Computed values

Within r²SCAN on HSE06 geometries, the Mg_Ga–C_O center in β-Ga2O3 (charge +2, spin 1/2, on the O site with 3 Ga at a mean 1.91 Å and the Ga site with 6 O at a mean 2.00 Å, about C1 symmetry, nucleus: Ga with 5 O at 1.88 to 2.05 Å, 2.49 Å from the atom with the most spin) (remark: the isotropic part lacks core polarization; in a test radical the isotropic part was over 25% off the all-electron value) is found to have an isotropic ⁶⁹Ga hyperfine coupling a of -34.4 MHz and an axial ⁶⁹Ga hyperfine coupling b (A∥ = a + 2b) of 6.69 MHz.
the reaction CH3* → CH2* + H* on Si-terminated IrSi(011) (axes b < a < c) precovered with 8.9 CH3 per nm² (A = 1.57 nm²) was studied in rev-vdW-DF2 (remark: the layer has a lower arrangement that the search missed), where its C-H distance in the transition state (breaking bond) equals 1.68 Å, its magnitude of the transition state's imaginary frequency (rigid slab) equals 561 cm-1, its net Bader charge on the adsorbate in the transition state equals -0.19 e and its zero-point correction to the forward barrier equals -0.12 eV.